Computed values

a-SiO₂ with a surface OH coverage of 4.1 per nm², bis(ethylcyclopentadienyl)ruthenium adsorbed on a full inhibitor layer of hexamethyldisilazane (bound by SiMe3(NHSiMe3) + H* → SiC3H9* + SiC3H11N; 2.8 per nm²), less one molecule per cell,, surface cell area 1.45 nm² by r2SCAN+rVV10 (remark: one patch of a glass that a learned potential made; the slab has a lower form) -> shortest distance from the molecule's H to the surface's O 2.32 Å, height of the precursor's Ru above the undisturbed layer's top heavy atom 1.0 Å, net Bader charge of the adsorbed molecule 0.01 e